Compound	Case	Method	Remark	Result
HCl on clean amorphous InGaZnO4	associative (non-dissociative) adsorption at 0.86 nm⁻²	rev-vdW-DF2//r2SCAN+rVV10	not checked against measurements; one small patch, and a learned potential made the glass; at best metastable, as a reacted form is lower in r2SCAN+rVV10	adsorption energy (negative if bound) -0.41 eV
CoH(PF3)4 on Co(0001)	-	RPBE//rev-vdW-DF2	the same calculation in rev-vdW-DF2 missed its lab check	adsorption energy (negative if bound) 0.36 eV; formation energy (against Co(s), HF(g), PH3(g) and H2(g)) -5.13 eV
HfCl4 on the fully Si–CH3 terminated Si(111) surface	associative (non-dissociative) adsorption at 0.87 nm⁻²	rev-vdW-DF2//r2SCAN+rVV10	not checked against measurements	adsorption energy (negative if bound) -0.33 eV
MgCp2 adsorbed on α-cristobalite SiO2(101) with 4.9 single silanols per nm²	coverage 0.61 per nm², intact	r2SCAN+rVV10	this method missed its lab check; partly dissociated, with a bond stretched by over 18%	adsorption energy (negative if bound) -0.84 eV
Ta(NMe2)5 adsorbed on Mo(110), with half a layer of O in threefold hollows (2×1)	associative (non-dissociative) adsorption at 0.89 nm⁻²	vdW-DF2	not checked against measurements; at best metastable, as a reacted form is lower in r2SCAN+rVV10	adsorption energy (negative if bound) -1.06 eV
H2O adsorbed on H-terminated Ge(111), with one H on each top Ge atom	associative (non-dissociative) adsorption at 0.80 nm⁻²	ωB97M-V//r2SCAN+rVV10	not checked against measurements	adsorption energy (negative if bound) -0.13 eV
AlN(0001) with NH2 on three of every four top Al atoms and NH3 on the fourth, with adsorbed Cl2	associative (non-dissociative) adsorption at 1.00 nm⁻²	r2SCAN+rVV10	not checked against measurements; the slab has an unscreened polarization field	adsorption energy (negative if bound) -0.60 eV
NMe3 adsorbed on 4H-SiC(0001), with one OH on each top Si atom	associative (non-dissociative) adsorption at 1.02 nm⁻²	rev-vdW-DF2//r2SCAN+rVV10	not checked against measurements; an idealized termination	adsorption energy (negative if bound) -0.56 eV
CF2 adsorbed on fluorinated rutile TiO2(110) with 5.2 terminal and 5.2 bridging F per nm²	associative (non-dissociative) adsorption at 0.87 nm⁻²	HSE06-D3//r2SCAN+rVV10	not checked against measurements; depends on the slab's thickness; the surface is metastable, as it has a lower form; at best metastable, as a reacted form is lower in r2SCAN+rVV10	adsorption energy (negative if bound) -0.19 eV
AlHCl2 adsorbed on the Al-terminated θ-CuAl2(001) surface	-	optB88-vdW//rev-vdW-DF2	the same calculation in rev-vdW-DF2 missed its lab check	adsorption energy (negative if bound) -1.76 eV; formation energy (against Al(s), HCl(g) and H2(g)) -3.67 eV
GeH4–graphene adsorption complex (freestanding sheet)	associative (non-dissociative) adsorption at 0.77 nm⁻²	rev-vdW-DF2//r2SCAN+rVV10	not checked against measurements	adsorption energy (negative if bound) -0.21 eV
TaCp(CO)4 adsorbed on Al-terminated Al3Ta(110) precovered with 17.2 Al per nm²	cell cross-section 1.86 nm^2	r2SCAN+rVV10//rev-vdW-DF2	the same calculation in rev-vdW-DF2 missed its lab check on clean surfaces	adsorption energy (negative if bound) -0.64 eV; change in adsorption energy from the clean surface (positive if weaker) 0.29 eV
H2S adsorbed on fluorinated rutile SnO2(110) with 4.7 terminal and 4.7 bridging F per nm²	associative (non-dissociative) adsorption at 0.78 nm⁻²	rev-vdW-DF2//r2SCAN+rVV10	not checked against measurements; depends on the slab's thickness	adsorption energy (negative if bound) -0.58 eV
atomic O on the bare surface of amorphous HfO2	θ = 0.84 nm⁻²	r2SCAN+rVV10	not checked against measurements; one small patch, and a learned potential made the glass	adsorption energy (negative if bound) -2.85 eV; adsorption energy (against half a free O2 molecule) -0.01 eV
atomic H adsorbed on Cu(100), with half a layer of Cl in fourfold hollows (c(2×2))	θ = 0.99 nm⁻²	rev-vdW-DF2	not checked against measurements	adsorption energy (negative if bound) -2.31 eV; adsorption energy (against half a free H2 molecule) 0.12 eV
Al(CH3)2Cl on Ni(111)	-	optB88-vdW//rev-vdW-DF2	the same calculation in rev-vdW-DF2 missed its lab check; a bond is so stretched that an adsorbate may be little more than its pieces; a pose with a barely broken bond is lower; some starts fell apart, so it may be short-lived	adsorption energy (negative if bound) -1.47 eV; formation energy (against Al(s), CH4(g), HCl(g) and H2(g)) -1.54 eV